Simulation summary

Crystal; Space group; Theory; Bulk modulus [GPa]
CaSr3S4; P4/mmm; PET-OMAD-S (machine-learned potential); 53
KLi2SbSe4; I-42m; PET-OMat-S (machine-learned potential); 20